Fr2LuAgBr6 [#225]
functional: DFT (PBEsol)
remark: without LO-TO splitting
highest Γ-point phonon frequency: 184 cm⁻¹

InGaAlSb3 [#156]
functional: PET-OMat-S (machine-learned potential)
remark: without LO-TO splitting
highest Γ-point phonon frequency: 301 cm⁻¹

PbTe2 [I4/mcm], +6.75% shear strain between [110] and [001]
functional: r2SCAN meta-GGA
remark: without LO-TO splitting
highest Γ-point phonon frequency: 180 cm⁻¹

AlB4P4Sb [#82]
functional: DFT (PBEsol)
remark: without LO-TO splitting
highest Γ-point phonon frequency: 730 cm⁻¹

Sn7C [#6], +5.4% shear strain between [001] and [010]
functional: SevenNet-l3i5 (machine-learned potential)
remark: without LO-TO splitting
highest Γ-point phonon frequency: 390 cm⁻¹

SrCu2GeP [#107]
functional: DFT (PBEsol)
remark: without LO-TO splitting
highest Γ-point phonon frequency: 291 cm⁻¹

LaThN2I [#11], at 3 GPa
functional: HISS+SOC
remark: without LO-TO splitting
highest Γ-point phonon frequency: 641 cm⁻¹

YZn3As3 [#194]
functional: DFT (PBEsol)
remark: without LO-TO splitting
highest Γ-point phonon frequency: 271 cm⁻¹

alpha-PbO [P4/nmm], -0.8% uniaxial strain along [100]
functional: DFT-LDA
remark: without LO-TO splitting
highest Γ-point phonon frequency: 445 cm⁻¹

In2Si4O11 [#2]
functional: r2SCAN+D3(BJ)
remark: without LO-TO splitting
highest Γ-point phonon frequency: 1073 cm⁻¹

Fe2Pt3 [#139]
functional: r2SCAN meta-GGA
remark: without LO-TO splitting
highest Γ-point phonon frequency: 259 cm⁻¹

NbAuAl2 [P4/mmm], -2% biaxial strain in the (100) plane
functional: r2SCAN meta-GGA
remark: without LO-TO splitting
highest Γ-point phonon frequency: 353 cm⁻¹